Simulation summary

Task: estimate the LDA result for a sheet of Sn8Te3SSe4.
Answer: nearest-neighbor distance averaged over all atoms 2.739 Å, height difference Δz between the highest and lowest atoms 2.983 Å, cell parameter a 8.544 Å, avg. NN distance (S) 2.545 Å and avg. NN distance (Te) 2.894 Å

Q: What does PBE give for the (110) surface of B2 RhAl (Pm-3m) (6.4 Å film)?
A: The nearest-neighbor distance averaged over all atoms is 2.573 Å, the slab thickness between the outermost nuclei is 4.331 Å and the shortest nearest-neighbor distance is 2.538 Å.

Task: estimate the PBE result for a (110)-oriented Cs₂Au₂Br₃Cl₃ surface (Fmm2, #42) (12.0 Å thick film) (remark: doubtful: the k-mesh, or the interpolation on it, may be too coarse).
Answer: nearest-neighbor distance averaged over all atoms 2.660 Å and shortest nearest-neighbor distance 2.329 Å

Q: What does r2SCAN give for the (11-20) facet of NaYS₂ (sodium yttrium sulfide) (R-3m, #166) (8.0 Å thick film)?
A: The nearest-neighbor distance averaged over all atoms is 2.662 Å, the slab thickness between the outermost nuclei is 6.052 Å and the shortest nearest-neighbor distance is 2.592 Å.

Task: estimate the PBEsol result for a (110)-oriented Heusler LiAg₂Sn surface (4.6 Å thick film).
Answer: nearest-neighbor distance averaged over all atoms 2.771 Å, slab thickness between the outermost nuclei 2.891 Å and shortest nearest-neighbor distance 2.760 Å

Task: estimate the PBE result for a (101)-oriented SrNi₂As₂ surface (I4/mmm, #139) (7.7 Å thick film).
Answer: nearest-neighbor distance averaged over all atoms 2.474 Å, slab thickness between the outermost nuclei 6.812 Å and shortest nearest-neighbor distance 2.302 Å

Task: estimate the PBEsol result for a (11-20)-oriented YTeF surface (R-3m, #166) (4.1 Å thick film).
Answer: nearest-neighbor distance averaged over all atoms 2.547 Å, slab thickness between the outermost nuclei 2.536 Å and shortest nearest-neighbor distance 2.170 Å

Q: What does PBE give for a (110)-oriented MnZnPd₂ surface (Pmmm, #47) (4.5 Å thick film)?
A: The nearest-neighbor distance averaged over all atoms is 2.620 Å, the slab thickness between the outermost nuclei is 2.482 Å and the shortest nearest-neighbor distance is 2.612 Å.

Task: estimate the PBE result for a (110)-oriented beta-lithium aluminide surface (Fd-3m, #227) (9.0 Å thick film).
Answer: nearest-neighbor distance averaged over all atoms 2.721 Å, slab thickness between the outermost nuclei 7.133 Å and shortest nearest-neighbor distance 2.676 Å

Q: What does PBEsol give for the (001) facet of Fe (elemental iron) (Fm-3m, #225) (5.5 Å thick film)?
A: The nearest-neighbor distance averaged over all atoms is 2.406 Å, the slab thickness between the outermost nuclei is 3.834 Å and the shortest nearest-neighbor distance is 2.406 Å.

Q: What does PBEsol give for the (111) surface of CaF2 (Fm-3m) (12.5 Å film)?
A: The nearest-neighbor distance averaged over all atoms is 2.342 Å, the slab thickness between the outermost nuclei is 11.00 Å and the shortest nearest-neighbor distance is 2.335 Å.

Task: estimate the PBEsol result for the (11-20) surface of SrCa3O4 (R-3m) (8.6 Å film).
Answer: nearest-neighbor distance averaged over all atoms 2.307 Å, slab thickness between the outermost nuclei 7.097 Å and shortest nearest-neighbor distance 2.255 Å